Simulation summary

At the DFT (PBEsol) level, Sr2PtTeO6 (C2/m) shows a G_VRH of 45.55 GPa, a VRH Young's modulus of 121.7 GPa, a Poisson's ratio (Hill) of 0.335, a speed of sound (longitudinal, polycrystalline) of 5.065 km s⁻¹ and a vt (polycrystal) of 2.522 km s⁻¹.
At the HSE06 hybrid DFT level, RbCaSbI6 (P312, trigonal) (-0.75% equibiaxial strain in (0001)) shows a softest optical mode frequency at q = 0 (negative if unstable) of 18.37 cm⁻¹.
At the r2SCAN meta-GGA level, GaAs (ε_[111] = +3.6%, uniaxial) shows a softest optical mode frequency at q = 0 (negative if unstable) of 247.4 cm⁻¹.
According to Stillinger-Weber (force field), Cd5Hg2S6Se (Imm2, orthorhombic) (remark: without LO-TO splitting) has a highest-frequency Γ mode without LO–TO splitting of 380 cm⁻¹.
According to DFT (PBEsol), KCuH2 (C2/m, monoclinic) (ε_[001] = +1%, uniaxial) has a strain energy of 0.176 meV/atom and a uniaxial stress σ (positive in tension) of 0.373 GPa.
At the HSE06 hybrid DFT level, ZrPdCu4 (F-43m, cubic) shows a ΔHf of -0.34 eV/atom.
According to DFT (PBEsol), Al6AsP2Sb3 (C2/m, monoclinic) has a softest optical mode frequency at q = 0 (negative if unstable) of 75.41 cm⁻¹.
At the PET-MAD-S 1.6 (machine-learned potential) level, Ra2SrCaBr8 (C2/m, monoclinic) (ε_[010] = +1%, uniaxial) shows an average volume per atom of 36.6 A^3/atom.